{"compound": "cubic RuPdGa2", "space_group": "Fm-3m", "method": "GGA-PBEsol", "B0 [GPa]": 196}